aluminium sulphide in R-3c, rhombohedral, (10-11) surface, outermost layer S, subsurface Al, S and Al by r2SCAN → γ<sub>surf</sub> 0.65 J/m2
lithium chromium diphosphate in P2<sub>1</sub>, monoclinic, (100) surface, outermost layer O, subsurface O by r2SCAN+U → γ<sub>surf</sub> 0.98 J/m2